Q: What does r²SCAN give for LiBiMgF6 (P-31c)?
A: The valence-band separation Ev1 − Ev2 is 0.57 eV.

Q: What does r²SCAN give for potassium strontium uranium oxide (K₄SrU₃O₁₂) (Im3̄m)?
A: The valence-band separation Ev1 − Ev2 is 0.00 eV.

Q: What does r²SCAN give for CaMg₂O₆Te (R3)?
A: The valence-band separation Ev1 − Ev2 is 0.01 eV.

Task: estimate the r²SCAN result for CdZn4O5 (I-4m2).
Answer: valence-band separation Ev1 − Ev2 0.00 eV

Q: What does r²SCAN give for BaCu₂F₂S₂Sr (P4mm)?
A: The valence-band separation Ev1 − Ev2 is 0.00 eV.

Task: estimate the r²SCAN result for Zr₂CoIrBi₂ intermetallic (Pm).
Answer: valence-band separation Ev1 − Ev2 0.00 eV

Q: What does r2SCAN+rVV10 give for CuIIn₂Se₃ (Cm)?
A: The valence-band separation Ev1 − Ev2 is 0.04 eV.

Task: estimate the r2SCAN+rVV10 result for C₇H₆Cl₂O₃S (P1̄).
Answer: valence-band separation Ev1 − Ev2 0.21 eV

Task: estimate the r2SCAN+rVV10 result for ordered PbSe₀.₅S₀.₅ (R3̄m).
Answer: valence-band separation Ev1 − Ev2 1.52 eV

Q: What does r2SCAN+rVV10 give for lithium barium tantalum sulfide (LiBaTaS₄) (P2₁/m)?
A: The valence-band separation Ev1 − Ev2 is 0.20 eV.

Task: estimate the r²SCAN result for lithium actinium plutonium oxide (LiAcPuO₆) (P312).
Answer: valence-band separation Ev1 − Ev2 0.39 eV

Task: estimate the r2SCAN+rVV10 result for barium bismuth chloride (Ba₂BiCl) (R3̄m).
Answer: valence-band separation Ev1 − Ev2 0.00 eV

Task: estimate the r2SCAN+rVV10 result for BrClRa (Pnma).
Answer: valence-band separation Ev1 − Ev2 0.00 eV

Q: What does r²SCAN give for lanthanum zirconium sulfide (La₂ZrS₅) (Pnma)?
A: The valence-band separation Ev1 − Ev2 is 0.27 eV.

Task: estimate the r2SCAN+rVV10 result for Th2H2TeS2 (R-3m).
Answer: valence-band separation Ev1 − Ev2 0.03 eV

Q: What does r²SCAN give for lithium zinc fluoride (LiZnF₃) (R3c)?
A: The valence-band separation Ev1 − Ev2 is 0.00 eV.

Task: estimate the r2SCAN+rVV10 result for AgBiPdSe3 (P212121).
Answer: valence-band separation Ev1 − Ev2 0.00 eV

Task: estimate the r2SCAN+rVV10 result for C₁₁H₈CdClN₃S (P1̄).
Answer: valence-band separation Ev1 − Ev2 0.06 eV

Q: What does r²SCAN give for lithium silver bismuth selenide (Li₂AgBi₃Se₆) (C2/m)?
A: The valence-band separation Ev1 − Ev2 is 0.24 eV.

Task: estimate the r²SCAN result for sodium zirconium molybdenum oxide (Na₄ZrMo₄O₁₆) (I4₁/a).
Answer: valence-band separation Ev1 − Ev2 0.00 eV

Q: What does r²SCAN give for sodium magnesium tin sulfide (Na₂MgSn₂S₆) (C2/m)?
A: The valence-band separation Ev1 − Ev2 is 0.05 eV.

Q: What does r2SCAN+rVV10 give for rubidium strontium zinc chloride (RbSrZnCl₅) (C2/c)?
A: The valence-band separation Ev1 − Ev2 is 0.00 eV.

Q: What does r2SCAN+rVV10 give for C₉H₁₂O₄ (P1)?
A: The valence-band separation Ev1 − Ev2 is 0.02 eV.

Q: What does r2SCAN+rVV10 give for C5H16Cl2O9P2Zn (P-1)?
A: The valence-band separation Ev1 − Ev2 is 0.01 eV.